First-principles data

crystal & space group & method & remark & energy of mixing from SiSbSe3 and GeSbSe3 in the R-3 structure [meV/atom] \\
\hline
rhombohedral SiGeSb$_{2}$Se$_{6}$ & #146 & DFT (r2SCAN) & doubtful: it includes the strain energy of another functional's geometry & -1.274 \\